| Compound | Space group | System | Theory | Remark | Calculated VBM–CBM gap [eV] | experimental value |
|---|---|---|---|---|---|---|
| Al23GdSi6O48 | No. 6 | - | DFT (r2SCAN) | - | 5.2 | - |
| indium vanadate | No. 63 | - | hybrid DFT (HSE06) | - | 4.8 | - |
| VNb32Ba3O56 | No. 1 | - | hybrid DFT (HSE06) | - | 0.8 | - |
| Pd4Ni | No. 87 | - | DFT (r2SCAN) | - | 0.0 | - |
| Zr2O9As2 | No. 64 | - | DD-r2SCANH with spin-orbit coupling | - | 7.7 | - |
| Sn2GeO6 | P-421m | - | hybrid DFT (HSE06) | - | 2.9 | - |
| Ga2ZnGeP4 | No. 121 | - | DD-RSH-CAM with spin-orbit coupling | - | 2.1 | - |
| KAlO4Te | No. 36 | - | hybrid DFT (HSE06) | - | 4.8 | - |
| CdIn32Sn8S31 | P1 | - | HSEsol | - | 1.3 | - |
| ScKO2 | No. 33 | - | hybrid DFT (HSE06) | - | 5.2 | - |
| LiLaNd3AlO8 | Amm2 | - | GW (G0W0 from r2SCAN) | 4f levels left out | 4.5 | - |
| MoHg3K4S8 | No. 3 | - | r2SCAN+rVV10 | - | 1.3 | - |
| Cu3Au-type Au3Li | - | - | DFT (r2SCAN) | - | 0.0 | - |
| HfLi2N2 | No. 186 | - | DFT (r2SCAN) | - | 2.2 | - |
| tetragonal barium peroxide | No. 139 | start: r²SCAN | GW (G0W0 from r2SCAN) | - | 4.7 | - |
| SnLa2S5 | No. 55 | - | hybrid DFT (HSE06) | - | 0.6 | - |
| GeSi11C12 | Pmc21 | - | hybrid DFT (HSE06) | - | 3.0 | - |
| Zr4NaC2O4 | No. 10 | - | DFT (r2SCAN) | - | 0.0 | - |
| pentavanadium octasulfide | No. 12 | - | hybrid DFT (HSE06) | - | 1.0 | - |
| PtCa16S15 | No. 229 | - | hybrid DFT (HSE06) | - | 3.8 | - |
| CuMg2 | No. 140 | - | DFT (r2SCAN) | - | 0.0 | CuMg2 (Fddd): band gap = 0 eV (metallic, no gap) |
| Sc2C | Fd-3m | - | DFT (r2SCAN) | - | 0.0 | - |
| bismuth oxide | No. 227 | - | G0W0 with spin-orbit coupling | - | 3.9 | Bi2O3 (P21/c): band gap = 2.8 eV (approximate) |
| PbAl3CdAs5 | No. 1 | - | r2SCAN+rVV10 | - | 0.9 | - |